DFT results

We ran r²SCAN on Ir₃Ga (I4/mmm) and found that its mean interband ε″ (800–2500 nm) is 48.

When K2HfBr5Cl (I4mm) is calculated with r2SCAN+rVV10, the VB1–VB2 splitting is 0.00 eV.

When C8H14O4 (P21/c) is calculated with HSE, the calculated bandgap energy is 6.98 eV.

When MgIrPtAl (F4̄3m) is calculated with r²SCAN, the reflectivity at 450 nm is 51 %, the reflectivity at 550 nm is 56 %, the reflectivity at 633 nm is 58 % and the reflectivity at 650 nm is 59 %.